Simulation summary

Compound  Space group  Case  Theory  Result
Ba3Ge2Si2  Immm  under 6 GPa pressure  DFT-r2SCAN  d_max from Si to its first coordination shell 2.409 Å; change in cell volume -10.75 %
CrBO4  I-4  -  DFT-PBEsol  mean atomic volume 12.6 Å³/atom
YTaN2O  Pmc21  under 5 GPa pressure  DFT-HSE06  cell parameter a 3.660 Å; cell length b 6.048 Å; length of lattice vector c 5.691 Å; density 8.274 g/cm3; avg. NN distance rNN 2.015 Å; smallest first-neighbour distance of nitrogen 1.889 Å
TiNb2  Cmcm  biaxial ε∥ = +2%, (100) plane  DFT-PBEsol  electronic density of states near the Fermi level (within about 0.2 eV) 1.629 states/eV per atom; E_strained − E_unstrained 7.758 meV per atom; mean in-plane stress σ∥ (positive = tensile) 3.353 GPa